HSE06 ΔSCF on r²SCAN+rVV10 geometries gives a Cl atom (bonded to Ge of the surface) of reacted Cl2 (split into Cl (on Ge) and Cl (on Si)) on Si0.5Ge0.5(100) with Si–OH and Ge–H on every dimer, alternating sides along the dimer row (areal coverage of 0.82 per square nanometer) (remark: one random arrangement of the alloy; other products may be lower) a Cl 2p3/2 binding energy (referenced to the vacuum level of the adsorbate-free surface, calibrated to one measured line) of 203.25 eV.

HSE06 ΔSCF on r²SCAN+rVV10 geometries predicts that a Cl atom (bonded to Hf of the surface) of the adsorbed product of the step TiCl3* → TiCl2* + Cl* (earlier: TiCl4 dissociates at its bond to Cl) on bare monoclinic HfO2(-111) (coverage 0.76 per nm²) (remark: its lab check passed, but had no case like this; the product may have lower forms) has a Cl 2p3/2 binding energy (referenced to the vacuum level of the adsorbate-free surface, calibrated to one measured line) of 203.35 eV.

RPBE ΔSCF on r²SCAN+rVV10 geometries gives a Cl atom (bonded to Ir of the surface) of reacted NbCl5 (split into Cl4Nb (on Ir and O) and Cl (on Ir)) on p(2×2)-O/Ir(111) (0.25 ML, fcc hollow) (areal coverage of 0.98 per square nanometer) (remark: its lab check passed, but had no case like this; other products may be lower) a Cl 2p3/2 core-level binding energy relative to E_F (calibrated against one experimental peak) of 196.90 eV.

PBEsol ΔSCF on r²SCAN+rVV10 geometries predicts that a surface Cl atom (bonded to Al of the adsorbate; 1.4 Å above the adsorbate-free surface's top heavy atom) beside reacted AlMe3 (split into C2H6AlCl (with Cl from the slab, with no bond to the surface) and CH3 (on Si)) on Cl-terminated α-cristobalite SiO2(101) (4.9 Cl/nm²) (areal coverage of 0.61 per square nanometer) (remark: its lab check passed, but had no case like this; other products may be lower) has a Cl 2p3/2 binding energy (referenced to the vacuum level of the adsorbate-free surface, calibrated to one measured line) of 204.36 eV.